DFT results

| crystal | symmetry | system | functional | remark | isotropic ¹³C hyperfine coupling a [MHz] | axial ¹³C hyperfine coupling b (A∥ = a + 2b) [MHz] | net spin on the atom (in its Voronoi cell) [electrons] |
|---|---|---|---|---|---|---|---|
| cubic diamond (C) | - | substitutional Fe, charge +1, spin 1/2, about D2d symmetry, nucleus: C with 3 C at 1.51 Å and 1 Fe at 1.75 Å, 1.75 Å from the atom with the most spin, mean of 4 alike | DD-PBE0 on HSE06 geometries | - | -21.3 | -2.55 | -0.040 |
| 4H-SiC | P63mc | Rh on Si's site, 4H polytype, charge -1, spin 1, on the hexagonal site of Si, about Cs symmetry, nucleus: C with 3 Si at 1.83 Å and 1 Rh at 2.08 Å, 2.08 Å from the atom with the most spin | PBEsol on HSE06 geometries | the ground state is unsure | 15.0 | 6.55 | 0.176 |